DFT results

Calculations on IrIBr2 (C2, no. 5) with HSE06 hybrid DFT (remark: doubtful: it includes the strain energy of another functional's geometry) yield an energy of mixing from IrI3 and IrBr3 in the C2/m structure of 7.799 meV/atom.